{"formula": "AgAuIn2Se4", "sg": "No. 82", "xc": "HISS", "computed Eg (direct) [eV]": 0.836, "reciprocal of the direction-averaged inverse hole effective mass [mₑ]": 0.212}
{"formula": "Ru2CuAl3", "sg": "No. 65", "xc": "PET-OMAD-S (machine-learned potential)", "frequency of the lowest Γ-point optical mode (negative values denote imaginary frequencies) [cm⁻¹]": 137.6}
{"formula": "HfRuRhGa", "sg": "No. 216", "case": "+1.5% biaxial strain in the (001) plane", "xc": "DFT (r2SCAN)", "remark": "without LO-TO splitting", "top zone-centre optical mode [cm⁻¹]": 219}
{"formula": "CsRb2K3TeS2Se3", "sg": "No. 1", "xc": "HISS", "volume per atom [Å3/atom]": 38.2}
{"formula": "Ti2SiC", "sg": "P4/mmm", "case": "+1% uniaxial strain along [100]", "xc": "TPSS", "D(E) averaged from about 0.2 eV below to about 0.2 eV above EF [states/eV per atom]": 0.198, "mean Fermi velocity ⟨vF⟩ [10⁵ m/s]": 3.478}
{"formula": "ZrAlB4", "sg": "No. 47", "case": "1 + 1 superlattice", "xc": "optB86b-vdW", "D(E) averaged from about 0.4 eV below to about 0.4 eV above EF [states/eV per atom]": 0.162}
{"formula": "LaNiCuZn", "sg": "No. 160", "xc": "DFT (r2SCAN)", "calculated density [g cm⁻³]": 7.271, "mean nearest-neighbor separation [angstrom]": 2.562, "cell parameter a [angstrom]": 4.228, "length of lattice vector c [angstrom]": 14.45, "average La-site bond length (14 nearest neighbors) [angstrom]": 3.222}
{"formula": "MgRuNi2C", "sg": "P4/mmm", "xc": "AM05", "volume per atom [Å3/atom]": 11.4}
{"formula": "LaPbO", "sg": "No. 129", "xc": "r2SCAN+rVV10", "computed electronic band gap [eV]": 0.00}
{"formula": "strontium trisulfide", "sg": "No. 41", "xc": "PBEsol+D3(BJ)", "computed Eg (direct) [eV]": 0.716}
{"formula": "Sr4AsI5", "sg": "C2/m", "xc": "DFT (PBEsol)", "volume per atom [Å3/atom]": 40.5}
{"formula": "Ag2BiGaTe4", "sg": "No. 82", "xc": "DFT (r2SCAN)", "remark": "without LO-TO splitting", "top zone-centre optical mode [cm⁻¹]": 186}
{"formula": "TiTaCo2Si2", "sg": "No. 38", "case": "-2.4% biaxial strain in the (010) plane", "xc": "DFT (r2SCAN)", "computed electronic band gap [eV]": 0.00}
{"formula": "Ba2OsH6", "sg": "No. 225", "xc": "DFT (PBEsol)", "E_f [eV atom⁻¹]": -0.59}
{"formula": "NaLa2TaO6", "sg": "No. 14", "xc": "DFT (PBEsol)", "frequency of the lowest Γ-point optical mode (negative values denote imaginary frequencies) [cm⁻¹]": 58.74}
{"formula": "HfTi2NbN4", "sg": "No. 25", "xc": "DFT (PBEsol)", "room-temperature resistivity [μΩ cm]": 27.2}